Simulation summary

Hf2ZrCo3Ni3Ga3 in Imm2 | TM (remark: doubtful: it includes the strain energy of another functional's geometry) | ΔH_mix relative to HfCoNiGa (F-43m) and ZrCoNiGa (F-43m) -12.22 meV per atom
Co3Ga3HfNi3Zr2 in #44 | HSE06 hybrid DFT (remark: doubtful: it includes the strain energy of another functional's geometry) | ΔH_mix relative to HfCoNiGa (F-43m) and ZrCoNiGa (F-43m) -96.30 meV per atom